When an Au-for-Al substitution in AlN (aluminum nitride) (defect conc. 1E20/cm3, q = +1, 3 unpaired e⁻, directional avg., excl. free-carrier scattering) is calculated with r2SCAN + T-matrix and Boltzmann transport (remark: this method missed its lab check on dopants that give free carriers; the defect's scattering is probably a little low; leaves out scattering by the defect's spin or reorientation), the lattice thermal conductivity at 200 K is 140 W/(m K), the lattice thermal conductivity at 400 K is 96.5 W/(m K) and the lattice thermal conductivity at 600 K is 72.4 W/(m K). When a F-for-C substitution in 3C-silicon carbide (1×10²⁰ cm⁻³ defects in the +1 charge state, F displaced from the lattice site on relaxation, without phonon–carrier scattering) is calculated with r2SCAN + T-matrix and Boltzmann transport (remark: this method missed its lab check on dopants that give free carriers; the defect's scattering is probably a little low; may not be converged in the phonon mesh; its structure depends on the supercell's size), the lattice thermal conductivity at 200 K is 302 W/(m K), the lattice thermal conductivity at 400 K is 167 W/(m K) and the lattice thermal conductivity at 600 K is 120 W/(m K). We ran r2SCAN + T-matrix and Boltzmann transport on a H interstitial in Ge (germanium) ([defect] = 1×10²⁰ cm⁻³, q = +1, ignoring scattering from mobile carriers) (remark: this method missed its lab check on dopants that give free carriers; rough, as an atom is too loosely held to be harmonic) and found that its lattice thermal conductivity at 200 K is 79.2 W/(m K), its lattice thermal conductivity at 400 K is 39.2 W/(m K) and its lattice thermal conductivity at 600 K is 25.8 W/(m K). When V_As in cubic boron arsenide (No. 216) ([defect] = 1×10²⁰ cm⁻³, q = +1, ignoring scattering from mobile carriers) is calculated with HSE06 (partly with r2SCAN force constants) + T-matrix and Boltzmann transport (remark: the same calculation in r2SCAN missed its lab check on dopants that give free carriers; from a small supercell, whose images affect the defect strongly; a lower structure may have been missed; this charge state may not be the stable one), the lattice thermal conductivity at 200 K is 132 W/(m K), the lattice thermal conductivity at 400 K is 82.4 W/(m K) and the lattice thermal conductivity at 600 K is 66.0 W/(m K). When a Na-for-Hf substitution in monoclinic hafnia (-3 charge state, 1 × 10²⁰ defects per cm³, excluding scattering by free carriers, isotropic average) is calculated with PBEsol (partly with r2SCAN force constants) + T-matrix and Boltzmann transport (remark: the same calculation in r2SCAN missed its lab check on dopants that give free carriers; the defect's scattering is probably a little low; the host's anharmonic force constants fit less well than usual), the lattice thermal conductivity at 200 K is 14.8 W/(m K), the lattice thermal conductivity at 400 K is 7.96 W/(m K) and the lattice thermal conductivity at 600 K is 5.65 W/(m K). When an In-for-Ge substitution in zinc-blende GeSi (ordered structure, -1 charge state, defect concentration 1×10²⁰ cm⁻³, electron-phonon scattering neglected) is calculated with PBEsol (partly with r2SCAN force constants) + T-matrix and Boltzmann transport (remark: the same calculation in r2SCAN missed its lab check on dopants that give free carriers; the real, disordered material conducts heat much less well), the lattice thermal conductivity at 200 K is 81.0 W/(m K), the lattice thermal conductivity at 400 K is 43.5 W/(m K) and the lattice thermal conductivity at 600 K is 30.7 W/(m K). When a La-for-In substitution in rhombohedral ZnInGaO4 (indium gallium zinc oxide) (No. 160) (ordered model, q = 0, defect density 1e20 cm⁻³, orientational average) is calculated with PBEsol (partly with r2SCAN force constants) + T-matrix and Boltzmann transport (remark: the same calculation in r2SCAN missed its lab check; the real, disordered material conducts heat much less well), the lattice thermal conductivity at 200 K is 33.7 W/(m K), the lattice thermal conductivity at 400 K is 14.7 W/(m K) and the lattice thermal conductivity at 600 K is 9.35 W/(m K). We ran PBEsol (partly with r2SCAN force constants) + T-matrix and Boltzmann transport on an O interstitial in InP (indium phosphide) (1 × 10²⁰ neutral defects per cubic centimeter) (remark: the same calculation in r2SCAN missed its lab check; rough, as an atom is too loosely held to be harmonic) and found that its lattice thermal conductivity at 200 K is 27.8 W/(m K), its lattice thermal conductivity at 400 K is 16.0 W/(m K) and its lattice thermal conductivity at 600 K is 11.0 W/(m K). We ran PBEsol (partly with r2SCAN force constants) + T-matrix and Boltzmann transport on a Si-for-B substitution in zinc-blende boron phosphide ([defect] = 1×10²⁰ cm⁻³, q = +1, ignoring scattering from mobile carriers) (remark: the same calculation in r2SCAN missed its lab check on dopants that give free carriers) and found that its lattice thermal conductivity at 200 K is 493 W/(m K), its lattice thermal conductivity at 400 K is 206 W/(m K) and its lattice thermal conductivity at 600 K is 137 W/(m K). We ran r2SCAN + T-matrix and Boltzmann transport on a Fe-for-Ga substitution in α-gallium(III) oxide (No. 167) (neutral defect with 5 unpaired electrons, concentration 1 × 10²⁰ cm⁻³, directionally averaged) (remark: this method missed its lab check; leaves out scattering by the defect's spin or reorientation) and found that its lattice thermal conductivity at 200 K is 28.0 W/(m K), its lattice thermal conductivity at 400 K is 11.7 W/(m K) and its lattice thermal conductivity at 600 K is 7.50 W/(m K). When V_O in monoclinic zirconium dioxide (threefold-coordinated O site, +2 charge state, free-carrier scattering neglected, defect concentration 1×10²⁰ cm⁻³, directionally averaged) is calculated with PBEsol (partly with r2SCAN force constants) + T-matrix and Boltzmann transport (remark: the same calculation in r2SCAN missed its lab check on dopants that give free carriers; the defect's scattering is probably a little low; the host's anharmonic force constants fit less well than usual; a lower structure may have been missed; this charge state may not be the stable one), the lattice thermal conductivity at 200 K is 13.4 W/(m K), the lattice thermal conductivity at 400 K is 7.03 W/(m K) and the lattice thermal conductivity at 600 K is 5.01 W/(m K). When Cl on C's site in C (Fd-3m) (charge -1, 2 unpaired electrons, no free-carrier scattering, 1e20 defects/cm³) is calculated with HSE06 (partly with r2SCAN force constants) + T-matrix and Boltzmann transport (remark: the same calculation in r2SCAN missed its lab check on dopants that give free carriers; leaves out scattering by the defect's spin or reorientation; from a small supercell, whose images affect the defect strongly), the lattice thermal conductivity at 200 K is 1310 W/(m K), the lattice thermal conductivity at 400 K is 502 W/(m K) and the lattice thermal conductivity at 600 K is 414 W/(m K). We ran r2SCAN + T-matrix and Boltzmann transport on a Cu-for-In substitution in bixbyite indium(III) oxide (indium site of S6 point symmetry, charge q = +2, scattering from mobile carriers omitted, [defect] = 1 × 10²⁶ m⁻³) (remark: this method missed its lab check on dopants that give free carriers; the defect's scattering is probably a little low; sensitive to a small gap between the defect's levels) and found that its lattice thermal conductivity at 200 K is 19.6 W/(m K), its lattice thermal conductivity at 400 K is 8.97 W/(m K) and its lattice thermal conductivity at 600 K is 6.06 W/(m K). When a Sb-for-Ga substitution in GaP (gallium phosphide) ([defect] = 1×10²⁰ cm⁻³, q = +2, ignoring scattering from mobile carriers) is calculated with PBEsol (partly with r2SCAN force constants) + T-matrix and Boltzmann transport (remark: the same calculation in r2SCAN missed its lab check on dopants that give free carriers; the defect's scattering is probably a little low), the lattice thermal conductivity at 200 K is 78.1 W/(m K), the lattice thermal conductivity at 400 K is 41.0 W/(m K) and the lattice thermal conductivity at 600 K is 27.6 W/(m K). When a N-for-P substitution in zinc-blende aluminum phosphide (1 × 10²⁰ neutral defects per cubic centimeter) is calculated with PBEsol (partly with r2SCAN force constants) + T-matrix and Boltzmann transport (remark: the same calculation in r2SCAN missed its lab check), the lattice thermal conductivity at 200 K is 97.6 W/(m K), the lattice thermal conductivity at 400 K is 44.8 W/(m K) and the lattice thermal conductivity at 600 K is 29.1 W/(m K). We ran r2SCAN + T-matrix and Boltzmann transport on V_Si in β-silicon nitride (No. 176) (-4 charge state, 1 × 10²⁰ defects per cm³, excluding scattering by free carriers, isotropic average) (remark: this method missed its lab check on dopants that give free carriers; the defect's scattering is probably a little low; this method makes the pure crystal's conductivity far too high; a lower structure may have been missed; this charge state may not be the stable one) and found that its lattice thermal conductivity at 200 K is 122 W/(m K), its lattice thermal conductivity at 400 K is 65.9 W/(m K) and its lattice thermal conductivity at 600 K is 47.5 W/(m K).